1. the second transition state in the aqueous cleavage of the Si-P bond of SiH2(OH)-PH2 (a cluster model of phosphorus-doped silicon) by HF with H3O⁺, 3 further explicit waters, etchant at 1 mol/L, its parts already together, associative path; at this point: H transfer: ωB97M-V/SMD//B3LYP-D4 Si-P Wiberg bond order (bond to the leaving group) 0.85, intrinsic atomic orbital charge on the central Si 1.10 e, intrinsic atomic orbital charge on the leaving P 0.10 e